Simulation summary

At the DFT (r2SCAN) level, a nanosheet of Zr₂SSe₃ shows a theoretical bandgap energy of 0.91 eV. At the Tersoff (force field) level, CSi3 (P3m1) (-1.2% biaxial strain in the (0001) plane) shows an E_strain of 3.530 meV atom⁻¹ and a mean in-plane normal stress in the tension-positive convention of -3.257 GPa. According to PW91, TaWGeSi3 (Amm2) has a heat of formation of -0.23 eV atom⁻¹. According to DFT (PBE), Li₃Al₂Bi₂ (C2/m) has a density of states within about 0.2 eV of the Fermi energy of 0.221 states/eV per atom. According to PBE+D3(BJ), VMoSSeTe₂ (P3m1) (at a pressure of 0.5 GPa) has a density of states within about 0.4 eV of the Fermi energy of 0.348 states/eV per atom, a spin polarization near the Fermi level of -23.72 % and a maximum atom-resolved spin moment of 0.687 Bohr magnetons. According to DFT (PBE), RhCuAl₂ (P4/mmm) has an elastic modulus C13 of 130.9 GPa, an elastic modulus C33 of 185.1 GPa, an elastic modulus C44 of 100.5 GPa, an intraband plasma frequency ω_p (isotropic average) of 5.983 eV, an intraband plasma frequency ω_p (E ∥ ab) of 5.455 eV and a c-axis unscreened plasma energy of 6.920 eV. According to TASK, titanium orthosilicate (Cmmm) has a directionally averaged hole effective mass (harmonic mean) of 1.870 m0. According to SevenNet-l3i5 (machine-learned potential), Sr2TiBiSe6 (P4/mmm) has a mean atomic volume of 29.6 Å3/atom. At the DFT (PBE) level, paraelectric LiNbO3 (R-3c) shows a heat of formation of -2.56 eV atom⁻¹. Experiment gives LiNbO3 (R3c) a formation enthalpy of -1338 kJ/mol. According to MACE-MPA-0 (machine-learned potential), Sb2WO6 (Aea2) (+4.5% biaxial strain in the (010) plane, other dimensions held) (remark: doubtful: it relaxed to a cell whose proportions differ from the given one's by over 8%) has an E_strain of 49.31 meV atom⁻¹ and a mean in-plane normal stress in the tension-positive convention of 1.898 GPa. According to PET-OMAD-S+D3(BJ) (machine-learned potential), W2Mo2S7Se (Pm) (-3% uniaxial strain along [010]) has a mean atomic volume of 16.4 Å3/atom. According to RPBE, CoCu (P6̄m2) has a magnetic moment per atom of 0.80 μB/atom.